Calculated properties

formula  symmetry  system  method  result
WNbGeSi3  Cm, monoclinic  -  LDA  DOS near EF (about ±0.2 eV) 0.262 states/eV per atom
AlAgZn  P-6m2, hexagonal  at the lattice parameters of MgAgZn  HSE06  DOS near EF (about ±0.2 eV) 0.289 states/eV per atom; average Fermi velocity 10.39 10⁵ m/s
Y3TaN4  Cmmm, orthorhombic  -  optB88-vdW  DOS near EF (about ±0.2 eV) 0.226 states/eV per atom
Fe2CoGe  P4/mmm  -  r2SCAN+SOC  DOS near EF (about ±0.2 eV) 0.788 states/eV per atom; largest single-site spin moment (m_max) 2.664 Bohr magnetons; maximum on-site orbital magnetic moment (absolute value) 0.066 Bohr magnetons
MgTaI4  R-3m, rhombohedral  -  PBEsol+SOC  DOS near EF (about ±0.2 eV) 0.407 states/eV per atom
AgCu5  P4/mmm, tetragonal  ε_[110] = -1.5%, uniaxial  PBEsol  DOS near EF (about ±0.2 eV) 0.293 states/eV per atom
MgZr3N  Pmmm  -  GAM  DOS near EF (about ±0.2 eV) 0.566 states/eV per atom
ZrAgGa2  P4/mmm, tetragonal  at 6 GPa  r2SCAN+SOC  DOS near EF (about ±0.2 eV) 0.319 states/eV per atom; average Fermi velocity 6.901 10⁵ m/s